Simulation summary

Within optB88-vdW//r2SCAN+rVV10, HfCl4 adsorbed on a full inhibitor layer of acetylacetone (enol) (bound by Hacac + NH2* → C5H7O2* + NH3; 3.4 per nm²) on amorphous Si₃N₄ film surface with NH₂ and NH site densities of 4.3 and 4.3 nm⁻², respectively (simulation cell cross-section 1.16 nm²) (remark: not checked against measurements; one patch of a glass that a learned potential made; the slab has a lower form) is found to have a molecular adsorption energy (negative if bound) of -1.44 eV.